Compound, Space group, Case, Theory, Remark, Result
(10-14) surface of MnCl2, -, "reaction Mn* + 2 Cl* + CNCH3(g) → Mn vacancy + MnCl2(CNCH3)(g) at a top Mn atom (originally bonded to 5 Cl), surface unit cell of 1.58 nm²", r2SCAN+rVV10, not checked against measurements, "overall reaction energy, normalized per atom removed 1.81 eV"
amorphous InGaZnO4 with 6.9 OH per nm², -, "band of the Ga-O stretch of OH bonded to Ga (mixed with the motion of the slab's own bonds; the higher in wavenumber of 2 such; one mode per cell) at the reacting site after the step O-H* + AlMe3 → O-AlMe2* + CH4, 1.2 nm² cell", r2SCAN+rVV10, "such values missed their lab check in r2SCAN+rVV10; one small patch, and a learned potential made the glass; the product may have lower forms", harm. freq. 670 cm^-1; ν̃_harm with H replaced by ²H 678 cm^-1
α-Al2O3, -, "Pt interstitial (Pt_i), total magnetization (μB): 0 for q = 0, 1 for q = -1, metastable minimum for q = 0", HISS, one charge is never the lowest (negative U); one vibration describes it poorly; from an extrapolated curve; such values missed their lab check, "S (q = -1, from the q = 0 geometry) 90"
Cu, "Fm-3m, cubic", "ordered alloy with Be on 1 of 16 Cu sites, neutral Im-3m Cu15Be cell, [110] uniaxial tensile loading, all other stresses relaxed to zero", DFT (r2SCAN), -, deformation energy ΔE at 1% strain in tension 0.5 meV/atom; deformation energy ΔE at 2.5% strain in tension 2.8 meV/atom; deformation energy ΔE at 5% strain in tension 9.5 meV/atom; deformation energy ΔE at 6.2% strain in tension 13.4 meV/atom; deformation energy ΔE at 7.5% strain in tension 17.3 meV/atom; deformation energy ΔE at 10% strain in tension 23.9 meV/atom
a-Ga-Zn-O (cation ratio Ga:Zn = 1:5), -, "Ga atom (bonded to 4 O; 3.95 Å from the defect) at an O vacancy holding one H (charge +1; as H on metal; the missing O was bonded to 1 Ga and 3 Zn; nearest metals Zn at 1.7 Å, Zn at 2.1 Å, Zn at 2.2 Å, Ga at 3.0 Å and Zn at 3.4 Å)", DFT (r2SCAN), "not checked against measurements; a learned potential made the glass; without the cell's charged background, about 0.2 eV higher per unit of positive charge; with the core hole its sign may differ", "initial-state Ga 1s binding energy relative to the average for gallium in the defect-free film 0.04 eV; ΔEB(Ga 1s, initial state) with respect to the same site in the defect-free cell 0.06 eV"
monoclinic ZrO2, P21/c, "Cu on Zr's site, net spin 3 μB at charge +2 and 2 μB at charge +1", DD-r2SCAN, "the same atoms are lower as another defect; the spin is unsure; the host also self-traps holes; from an extrapolated curve; such barriers missed their lab check, and real ones can be far lower", "ΔEb for hole capture, q = +1 (classical, from potential energy curves along the configuration coordinate) 0.05 eV; Eb (Marcus), hole capture, q = +1 0.06 eV"
HfC, "Fm-3m, cubic", "Ga diffusing by the vacancy mechanism, occupying the Hf lattice site, associated with a missing Hf atom", PBEsol on r2SCAN geometries, not checked against measurements; a lower resting form isn't counted, solute–vacancy binding enthalpy at 0 K (positive when the pair is bound) 1.68 eV
Ta4N5, "I4/m, tetragonal", "N-site Ni (Ni_N), lowest-energy inequivalent site", DFT (r2SCAN), not checked against measurements, "defect formation energy of dissolved Ni, chemical potentials set by bulk Ni and N2 3.25 eV"
amorphous In-Zn oxide (In:Zn = 1:2), -, "O atom (bonded to 3 In and 1 Zn at 2.00 to 2.20 Å), defect-free, quenched sample 4", LAK on r2SCAN geometries, "such values missed their lab check; a learned potential made the glass; the sign means little, as η is near 1", C_Q(¹⁷O) 1.95 MHz
a Si vacancy with added 4 H near the interface of Si3N4 on Si(001), -, 3.8 Å into the Si from interface 1, DFT (r2SCAN), one site in one model; one charge is only metastable; the same calculation in HSE06 missed its lab check, "trap energy ET − EV for the +2/+1 transition, referenced to the Si valence band -0.18 eV; trap energy ET − EV for the +2/0 transition, referenced to the Si valence band -0.45 eV; trap energy ET − EV for the +1/0 transition, referenced to the Si valence band -0.72 eV"
CHCC(ads) → CCC(ads) + H(ads) on Al-terminated D023-ZrAl3(110), -, -, rev-vdW-DF2, this method missed its lab check, energy barrier for the surface reaction from the adsorbed initial state 1.09 eV
(2×1)-reconstructed Si0.5Ge0.5(100) with each dimer atom capped by a single H, -, "O atom (in C4H10AlO; bonded to C and Al) of the adsorbed product of the step Si-H* + AlMe2(OiPr) → Si-AlMe(OiPr)* + CH4, adsorbate coverage of 0.82 per nm²", HSE06 ΔSCF on r2SCAN+rVV10 geometries, not checked against measurements; one random arrangement of the alloy; the product may have lower forms, O 1s CLS vs. the central O of C–O–Al in gaseous Me2AlOiPr -1.07 eV
"EtSH adsorbed on AlN(10-10), with one F on each top Al and one H on each top N", -, molecularly adsorbed at 1.08 per nm², r2SCAN+rVV10, -, "q_ads (Bader, net) 0.06 e; vacuum level shift ΔE_vac due to adsorption -0.62 eV"
extra H atom at an interstitial site near the amorphous Al2O3/amorphous Si3N4 interface, -, "d = 0.5 Å from interface 2 into a-Al2O3, bonding: 1 O (q = +1), 2 Al (q = -1)", hybrid DFT (HSE06), "one site in one model; a metastable level; the H stays a proton, with its electrons on the stack's own atoms; its depth differs with its charge; this method missed its lab check", "(+1/0) charge transition level above the a-Si3N4 VBM 2.42 eV; trap depth below the conduction band of amorphous Si3N4, +1/0 transition 2.02 eV; (+1/0) charge transition level above the a-Al2O3 VBM 4.59 eV; trap depth below the conduction band of amorphous Al2O3, +1/0 transition 0.85 eV; (0/-1) charge transition level above the a-Si3N4 VBM 1.19 eV; trap depth below the conduction band of amorphous Si3N4, 0/-1 transition 3.25 eV"
TaN, "P-6m2, hexagonal", "cleavage on the (01-12) plane, structure type: WC, bulk layer spacing at the cut: 0.42 Å, terminations of the two faces: N/Ta", r2SCAN+rVV10 on r2SCAN geometries, not checked against measurements; r2SCAN probably overstates the clean faces' magnetism, "ideal work of separation to form two surfaces relaxed with (1×1) periodicity 7.40 J m⁻²; rigid W_sep (both faces together, unrelaxed) 9.56 J m⁻²; σ_max of the rigid traction–separation curve (estimated at the r²SCAN peak position) 74.2 GPa"
cubic Y2O3, -, "Y-site Fe (Fe_Y), charge +1, spin 2, on the Y site with 6 O at a mean 2.28 Å, about Ci symmetry, nucleus: O with 1 Fe at 1.94 Å and 3 Y at 2.39 to 2.42 Å, 1.94 Å from the atom with the most spin, mean of 2 alike", DD-PBE0 on HSE06 geometries, -, "Fermi contact hyperfine coupling a_iso of ¹⁷O -4.55 MHz; axial component of the ¹⁷O hyperfine tensor, (A∥ − A_iso)/2 3.86 MHz; oxygen-17 quadrupole coupling constant (QCC) -5.83 MHz; Voronoi atomic spin population ρ -0.008 electrons"
Nb2N, "P-31m, trigonal", Nb-site Zr (Zr_Nb), DFT (r2SCAN), -, "partial charge on zirconium from Bader analysis 1.41 e; Zr site moment, m(Zr) 0 μ_B; relaxation volume 3.1 Å3; minimum Zr-N distance 2.21 Å"
SbCl(NiPr2)⁻ formation by gas-phase elimination of atomic Cl from SbCl2(NiPr2)⁻, -, -, ωB97M-V//ωB97X-D3(BJ), not checked against measurements, D(0 K) 3.31 eV
MgZnO2 (Pmc21) with 6.25% of the Zn sites occupied by Sn (1.3×10²¹ cm⁻³), -, "atomically ordered alloy, neutral dopants on a regular lattice, r2SCAN cell of the dopant-free crystal, SOC off", TASK on r2SCAN geometries, not checked against measurements, "theoretical average energy of the next-to-lowest dopant band within the band gap, referenced to the valence-band maximum 1.77 eV; theoretical lowest energy of the second-lowest impurity band in the forbidden gap, measured from the valence-band maximum 1.65 eV; theoretical top of the second-lowest impurity band in the band gap, measured from the valence band maximum 1.81 eV; electron occupancy of the next-to-lowest impurity band in the gap 100 %; share on Sn of the second-lowest impurity band in the gap 27 %; projection onto Sn's neighbours of the second-lowest in-gap impurity band 54 %"
non-crystalline In–Ga–Zn oxide with [In]:[Ga]:[Zn] = 1:4:1, -, "O atom (bonded to 1 In and 2 Ga at 1.87 to 2.10 Å), quenched, defect-free, sample ID 6", r2SCAN with semicore states, such values missed their lab check; a learned potential made the glass, C_Q(¹⁷O) 6.68 MHz
V2AlC, "P63/mmc, hexagonal", "Os diffusing by the vacancy mechanism, occupying the Al lattice site, associated with a missing Al atom", RPBE on r2SCAN geometries, not checked against measurements; activation energies built on it missed their lab check, Em in the (001) plane 1.24 eV; energy of the highest solute–vacancy exchange transition state above the lowest-energy solute–vacancy pair 1.24 eV
"H_ad–Co_W complex, free-standing 2H-phase WSe2 single layer", -, -, hybrid DFT (HSE06), such values missed their lab check, "(+1/0) thermodynamic transition level above the valence band edge 0.32 eV; (+1/0) thermodynamic transition level below the conduction band edge 1.76 eV; Fermi-level position of the +1/0 charge-state transition, with the vacuum level as zero -5.16 eV; (0/-1) thermodynamic transition level above the valence band edge 1.29 eV; (0/-1) thermodynamic transition level below the conduction band edge 0.78 eV; Fermi-level position of the 0/-1 charge-state transition, with the vacuum level as zero -4.18 eV"
α-In2Se3-structured bilayer In2S3 with cation coordination 6-4-4-6 and site sequence AcBbA BcCaB from bottom to top, -, "-2% in-plane biaxial strain, sites labeled bottom to top, uppercase for anions and lowercase for cations", DFT-LDA, "not checked against measurements; a layer's own planes slip at some shifts, so it may keep its form only by symmetry", theoretical Eg 0.93 eV
P vacancy near the interface of HfO2 on InP(001) with In surface termination, -, "2.0 Å into the InP from interface 2, the lower cation-terminated (001) face of InP against HfO2, at a site bonded to 4 In", hybrid DFT (HSE06), one site in one model; one charge is only metastable; includes a wider rearrangement of the stack; this method missed its lab check, "-1/-2 CTL relative to the InP VBM 1.82 eV; thermodynamic transition level (-1/-2), energy below the conduction band edge of InP -0.49 eV; (-1/-2) charge transition level above the a-HfO2 VBM 3.35 eV; trap depth below the conduction band of amorphous HfO2, -1/-2 transition 2.20 eV"